First-principles data

According to r2SCAN meta-GGA, CrNi5Pt2 (Pbam) has a net spin moment of 0.5 μB per atom.